First-principles data

* phosphorus-doped CdTe with a dopant concentration of 10^18.5 cm⁻³, annealed at 375 °C after growth at 600 °C, an anion share of 0.1 and a hydrogen partial pressure of 10^0 bar: our DFT code (r2SCAN) log10 of the hole concentration in cm⁻³ 18.31, common logarithm of the compensating charge per cubic centimetre 15.23, chemical-potential supersaturation -0.288 eV
* 4H-SiC:Al ([Al] = 10^17.9 cm⁻³, growth temperature 2000 °C, anion share 0.8): VASP (PBEsol) log10 of the hole concentration in cm⁻³ 17.38, common logarithm of the compensating charge per cubic centimetre 14.41, chemical-potential supersaturation -1.65 eV
* BP, doped with 10^19.4 cm⁻³ Be, grown at 1100 °C with anion share 0.5 and 10^−3 bar of hydrogen, annealed at 575 °C: our DFT code (r2SCAN) log10 of the hole concentration in cm⁻³ 19.40, common logarithm of the compensating charge per cubic centimetre 12.47, chemical-potential supersaturation 0.139 eV
* WSe2, doped with 10^20.7 cm⁻³ Nb, grown at 650 °C with anion share 0.3: VASP (PBEsol) log10 of the hole concentration in cm⁻³ 20.70, acceptor ionization energy 0.0789 eV, chemical-potential supersaturation -0.135 eV
* SnS with 10^20.7 sodium dopant atoms per cubic centimetre, synthesized at 700 °C with the anion share set to 1: our DFT code (r2SCAN) log10 of the hole concentration in cm⁻³ 20.71, acceptor ionization energy 0.00141 eV, chemical-potential supersaturation -0.0204 eV
* Mg-doped CuGaO$_2$ (10^17.5 cm⁻³) grown at 890 °C with an anion share of 1 and a Cu share of 1: VASP (PBEsol) log10 of the hole concentration in cm⁻³ 20.47
* B-doped diamond (C) grown at 975 °C with a dopant concentration of 10^17.4 cm⁻³: our DFT code (r2SCAN) log10 of the hole concentration in cm⁻³ 16.35, log10 of the solubility limit in cm⁻³ 18.96, chemical-potential supersaturation -0.724 eV
* MoSe$_2$ with 10^19.2 niobium dopant atoms per cubic centimetre, synthesized at 1100 °C with the anion share set to 0.7: VASP (PBEsol with hybrid band edges) log10 of the hole concentration in cm⁻³ 18.23, chemical-potential supersaturation -0.939 eV
* silicon grown at 1200 °C with boron and tin doping concentrations of 10^20.55 and 10^20.3 cm⁻³: VASP (PBEsol with hybrid band edges) log10 of the hole concentration in cm⁻³ 20.55, chemical-potential supersaturation 0.364 eV
* 4H-SiC co-doped with Al (10^17.6 cm⁻³) and Ge (10^19.8 cm⁻³) and grown at 1400 °C with an anion share of 1: HSE06 defect energies in mass action log10 of the hole concentration in cm⁻³ 16.78, chemical-potential supersaturation -0.106 eV
* ZnTe, doped with 10^20.2 cm⁻³ Li, grown at 1000 °C with anion share 1: VASP (PBEsol) log10 of the hole concentration in cm⁻³ 20.14, common logarithm of the compensating charge per cubic centimetre 18.57, log10 of the solubility limit in cm⁻³ 21.12, chemical-potential supersaturation -0.225 eV
* 4H-SiC:Al ([Al] = 10^18.4 cm⁻³, growth temperature 1625 °C, anion share 0.9): our DFT code (r2SCAN) log10 of the hole concentration in cm⁻³ 17.75, chemical-potential supersaturation -1.18 eV